* amorphous Ga-Zn oxide (Ga:Zn = 5:1), Ga atom (neighbours O at 1.80, 1.86 and 1.94 Å; H at 1.55 Å; nearest metal Ga at 2.84 Å; 1.55 Å from the defect) at interstitial H (charge -1; as H on metal; nearest metals Ga at 1.5 Å, Zn at 2.1 Å, Ga at 2.5 Å, Ga at 2.8 Å and Ga at 2.9 Å): r2SCAN (remark: not checked against measurements; a learned potential made the glass; usually not the lowest form at this charge; without the cell's charged background, about 0.2 eV higher per unit of positive charge; with the core hole its sign may differ) Ga 1s BE shift (initial state only) vs. mean Ga BE of the defect-free film -0.17 eV, initial-state chemical shift of the Ga 1s XPS binding energy from the same atom's defect-free value -0.47 eV
* InGaZnO₄ in a low-density amorphous state at 5.24 g/cm³, Ga atom (neighbours O at 1.80, 1.80, 1.81 and 1.97 Å; nearest metal In at 3.00 Å; 2.84 Å from the defect) at an O vacancy (charge +2; the missing O was bonded to 1 In and 2 Ga; nearest metals Ga at 2.0 Å, In at 2.6 Å, Zn at 2.8 Å, Ga at 2.8 Å and Ga at 3.2 Å): r2SCAN (remark: not checked against measurements; a learned potential made the glass; includes a lasting rearrangement of the glass; without the cell's charged background, about 0.2 eV higher per unit of positive charge; with the core hole its sign may differ) Ga 1s BE shift (initial state only) vs. mean Ga BE of the defect-free film -0.42 eV, initial-state chemical shift of the Ga 1s XPS binding energy from the same atom's defect-free value 0.32 eV
* amorphous Ga₂O₃ (a-Ga₂O₃), Ga atom (with a share of the trapped electrons; neighbours O at 1.89, 1.90 and 1.93 Å; nearest metal Ga at 2.52 Å; 4.05 Å from the defect) at an O vacancy holding one H (charge -1; as H on metal; the missing O was bonded to 3 Ga; nearest metals Ga at 2.0 Å, Ga at 2.0 Å, Ga at 2.6 Å, Ga at 2.7 Å and Ga at 3.0 Å): r2SCAN (remark: not checked against measurements; a learned potential made the glass; metals trap two of the electrons; without the cell's charged background, about 0.2 eV higher per unit of positive charge; with the core hole its sign may differ) Ga 1s BE shift (initial state only) vs. mean Ga BE of the defect-free film -0.21 eV, initial-state chemical shift of the Ga 1s XPS binding energy from the same atom's defect-free value -0.19 eV
* amorphous In-Ga-Zn-O (In:Ga:Zn = 2:3:1), Ga atom (bonded to 4 O; 3.64 Å from the defect) at an O vacancy (charge 0; the missing O was bonded to 1 In and 2 Ga; nearest metals In at 1.6 Å, Ga at 1.8 Å, Ga at 2.1 Å, In at 2.9 Å and In at 3.6 Å): r2SCAN (remark: not checked against measurements; a learned potential made the glass; with the core hole its sign may differ) Ga 1s BE shift (initial state only) vs. mean Ga BE of the defect-free film -0.04 eV, initial-state chemical shift of the Ga 1s XPS binding energy from the same atom's defect-free value -0.01 eV
* amorphous gallium-zinc oxide (2:1 Ga:Zn), Ga atom (bonded to 5 O; to 4 O without the defect; 3.13 Å from the defect) at an O vacancy (charge +2; the missing O was bonded to 2 Ga and 1 Zn; nearest metals Ga at 2.3 Å, Zn at 2.3 Å, Ga at 2.4 Å, Ga at 3.1 Å and Ga at 3.4 Å): r2SCAN (remark: not checked against measurements; a learned potential made the glass; without the cell's charged background, about 0.2 eV higher per unit of positive charge; with the core hole its sign may differ) Ga 1s BE shift (initial state only) vs. mean Ga BE of the defect-free film 0.64 eV, initial-state chemical shift of the Ga 1s XPS binding energy from the same atom's defect-free value 0.56 eV
* amorphous gallium-zinc oxide (1:2 Ga:Zn), Ga atom (bonded to 4 O; 3.11 Å from the defect) at an O vacancy holding one H (charge -1; as H on metal; the missing O was bonded to 4 Zn; nearest metals Zn at 1.8 Å, Zn at 1.8 Å, Zn at 2.0 Å, Zn at 2.2 Å and Ga at 3.1 Å): r2SCAN (remark: not checked against measurements; a learned potential made the glass; it may ionize in a larger cell; metals trap two of the electrons, and in HSE06 such forms are almost never as stable as charge +1; without the cell's charged background, about 0.2 eV higher per unit of positive charge; with the core hole its sign may differ) Ga 1s BE shift (initial state only) vs. mean Ga BE of the defect-free film -0.45 eV, initial-state chemical shift of the Ga 1s XPS binding energy from the same atom's defect-free value -0.20 eV
* amorphous In-Ga oxide (In:Ga = 1:5), Ga atom (neighbours O at 1.81, 1.81, 1.83 and 1.91 Å; nearest metal Ga at 2.83 Å), defect-free, quenched sample 6: r2SCAN (remark: not checked against measurements; a learned potential made the glass) Ga 1s BE shift (initial state only) vs. mean Ga BE of the defect-free film -0.11 eV
* amorphous indium-gallium oxide (1:1 In:Ga), Ga atom (bonded to 4 O; 3.85 Å from the defect) at an O vacancy holding one H (charge +1; as H on metal; the missing O was bonded to 3 In and 1 Ga; nearest metals Ga at 1.9 Å, In at 2.3 Å, In at 2.6 Å, In at 2.7 Å and Ga at 3.6 Å): r2SCAN (remark: not checked against measurements; a learned potential made the glass; without the cell's charged background, about 0.2 eV higher per unit of positive charge; with the core hole its sign may differ) Ga 1s BE shift (initial state only) vs. mean Ga BE of the defect-free film 0.16 eV, initial-state chemical shift of the Ga 1s XPS binding energy from the same atom's defect-free value 0.01 eV
* amorphous gallium-zinc oxide (1:1 Ga:Zn), Ga atom (bonded to 4 O; 2.52 Å from the defect) at interstitial H (charge -1; as H on metal; nearest metals Ga at 1.6 Å, Zn at 2.2 Å, Ga at 2.5 Å, Zn at 2.9 Å and Zn at 3.0 Å): r2SCAN (remark: not checked against measurements; a learned potential made the glass; usually not the lowest form at this charge; without the cell's charged background, about 0.2 eV higher per unit of positive charge; with the core hole its sign may differ) Ga 1s BE shift (initial state only) vs. mean Ga BE of the defect-free film -0.40 eV, initial-state chemical shift of the Ga 1s XPS binding energy from the same atom's defect-free value 0.04 eV
* amorphous In-Ga-Zn oxide (In:Ga:Zn = 3:2:1), Ga atom (bonded to 5 O; 3.77 Å from the defect) at interstitial H (charge -1; as H on metal; nearest metals Zn at 1.7 Å, Zn at 1.8 Å, Ga at 3.1 Å, Zn at 3.1 Å and Ga at 3.2 Å): r2SCAN (remark: not checked against measurements; a learned potential made the glass; usually not the lowest form at this charge; without the cell's charged background, about 0.2 eV higher per unit of positive charge; with the core hole its sign may differ) Ga 1s BE shift (initial state only) vs. mean Ga BE of the defect-free film -0.12 eV, initial-state chemical shift of the Ga 1s XPS binding energy from the same atom's defect-free value -0.11 eV
* amorphous In-Ga-Zn-O (In:Ga:Zn = 1:4:1), Ga atom (bonded to 5 O; 3.90 Å from the defect) at an O vacancy (charge 0; the missing O was bonded to 1 In, 2 Ga and 1 Zn; nearest metals Ga at 1.5 Å, Zn at 1.8 Å, In at 2.3 Å, Ga at 2.8 Å and Zn at 3.1 Å): r2SCAN (remark: not checked against measurements; a learned potential made the glass; with the core hole its sign may differ) Ga 1s BE shift (initial state only) vs. mean Ga BE of the defect-free film 0.06 eV, initial-state chemical shift of the Ga 1s XPS binding energy from the same atom's defect-free value 0.04 eV
* amorphous In-Ga oxide (In:Ga = 2:1), Ga atom (bonded to 4 O; to 5 O without the defect; 2.59 Å from the defect) at an O vacancy (charge +2; the missing O was bonded to 1 In and 2 Ga; nearest metals Ga at 2.6 Å, In at 2.7 Å, In at 2.9 Å, Ga at 2.9 Å and Ga at 3.5 Å): r2SCAN (remark: not checked against measurements; a learned potential made the glass; includes a lasting rearrangement of the glass; without the cell's charged background, about 0.2 eV higher per unit of positive charge; with the core hole its sign may differ) Ga 1s BE shift (initial state only) vs. mean Ga BE of the defect-free film 0.06 eV, initial-state chemical shift of the Ga 1s XPS binding energy from the same atom's defect-free value 0.07 eV
* amorphous indium-gallium oxide (1:2 In:Ga), Ga atom (neighbours O at 1.83, 1.85, 1.89 and 1.91 Å; nearest metal Ga at 3.04 Å; 3.76 Å from the defect) at an O vacancy (charge +2; the missing O was bonded to 1 In and 2 Ga; nearest metals In at 2.1 Å, Ga at 2.2 Å, Ga at 2.4 Å, Ga at 3.0 Å and Ga at 3.7 Å): r2SCAN (remark: not checked against measurements; a learned potential made the glass; includes a lasting rearrangement of the glass; without the cell's charged background, about 0.2 eV higher per unit of positive charge; with the core hole its sign may differ) Ga 1s BE shift (initial state only) vs. mean Ga BE of the defect-free film 0.50 eV, initial-state chemical shift of the Ga 1s XPS binding energy from the same atom's defect-free value 0.77 eV